Calculated properties

HfMn₂P₂ in I4/mmm / TM (remark: doubtful: it includes the strain energy of another functional's geometry) / E_f -0.87 eV/atom
Mg₂InBi in Pmmn / PBEsol / E_f -0.11 eV/atom
Mg₂Hg₂Te₃Se in Pm / PBEsol / E_f -0.54 eV/atom
PtNi6 in R-3 / r2SCAN+rVV10 (remark: doubtful: it includes the strain energy of another functional's geometry) / E_f -0.04 eV/atom
Fe₅Co₇ in P3m1 / PBEsol (remark: doubtful) / E_f 0.05 eV/atom
Sb₂STe₂ in Pm / LDA (remark: doubtful: it includes the strain energy of another functional's geometry) / E_f -0.15 eV/atom
TiCu2Ga in Fm-3m / mBEEF (remark: doubtful: it includes the strain energy of another functional's geometry) / E_f -0.32 eV/atom
TiNbGe in P4/nmm / PBEsol / E_f -0.57 eV/atom
TaGa₂Al in I4/mmm / r2SCAN+SOC / E_f -0.22 eV/atom
CoPSe in Pca21 / TM (remark: doubtful: it includes the strain energy of another functional's geometry) / E_f -0.50 eV/atom
SrSn2O3 in Cmcm / SCAN / E_f -2.02 eV/atom
Co₃Ni₂Ag in P-6m2 / r2SCAN / E_f 0.15 eV/atom
Cu₅Al₂ in R-3m / BEEF-vdW (remark: doubtful: it includes the strain energy of another functional's geometry) / E_f -0.04 eV/atom
LaPdGe₂ in Cmcm / HSE06 / E_f -0.96 eV/atom
Ca₂Zn₃ in P4/mbm / PBEsol / E_f -0.16 eV/atom
Fe₂IrAl₃ in P4/mmm / HSE06 (remark: doubtful: it includes the strain energy of another functional's geometry) / E_f -0.39 eV/atom
CoNi3Cu2Al6 in P4mm / BLYP (remark: doubtful: it includes the strain energy of another functional's geometry) / E_f -0.46 eV/atom
InAlS₂ in C2/m / r2SCAN / E_f -0.97 eV/atom
Ni₃Al₃Ga in R-3m / PBEsol / E_f -0.51 eV/atom
V₃Rh₇ in C2/m / r2SCAN+rVV10 / E_f -0.40 eV/atom
Sc₃Au₂Cu in P4/mmm / TM (remark: doubtful: it includes the strain energy of another functional's geometry) / E_f -0.55 eV/atom
Cr2Pd2AgAu3 in Fmmm / LDA (remark: doubtful: it includes the strain energy of another functional's geometry) / E_f 0.12 eV/atom
TaNbW₆ in Imm2 / vdW-DF2 (remark: doubtful: it includes the strain energy of another functional's geometry) / E_f -0.01 eV/atom
Sc₄InBiN₂ in P-6m2 / r2SCAN+SOC (remark: doubtful: it includes the strain energy of another functional's geometry) / E_f -1.32 eV/atom